Calculated properties

Within r²SCAN+D3(BJ)-ATM+SOC, triclinic C4H12Br6O4Ta2 (space group No. 2) (at 1 GPa) is found to have a theoretical band gap of 2.76 eV.
V11Cu (space group Immm) was studied in HSE06, where its theoretical band gap equals 0.00 eV.
Ga3AlSe2S2 (space group P3m1) (+2.4% uniaxial strain along [1-100]) was studied in mTASK, where its theoretical band gap equals 2.51 eV.
Within r2SCAN, rhombohedral VMn3Ag3S8 (space group No. 166) (under biaxial strain of +1.5% in the (0001) plane, other dimensions fixed) is found to have a theoretical band gap of 0.00 eV.
MgCd3S2Se2 (space group R3m) (+2% biaxial strain in the (0001) plane) was studied in HSE06, where its theoretical band gap equals 1.07 eV.
hexagonal Zr6HfSc (space group No. 187) was studied in BEEF-vdW, where its theoretical band gap equals 0.00 eV.
Within LDA, trigonal ordered Cd0.5Zn0.5BeS2 (space group No. 156) is found to have a theoretical band gap of 1.87 eV.
rhombohedral Mo2O3 (space group No. 167) (under uniaxial strain of +2% in the [11-20] direction, other dimensions fixed) was studied in PBEsol+DMFT, where its theoretical band gap equals 0.00 eV.
triclinic C14H14N4O4 (space group No. 2) was studied in GW (G0W0@PBE), where its theoretical band gap equals 4.25 eV.
Within optB88-vdW, monoclinic Al2Se3S2 (space group No. 8) (under uniaxial strain of +2% in the [010] direction) is found to have a theoretical band gap of 1.84 eV.
monoclinic Pt2WSe3Te3 (space group No. 8) (at 4 GPa) was studied in rev-vdW-DF2, where its theoretical band gap equals 0.00 eV.
Within HSE06+D3, monoclinic C2H6Hg (space group No. 14) (at the lattice parameters of C2H6Zn) is found to have a theoretical band gap of 5.27 eV.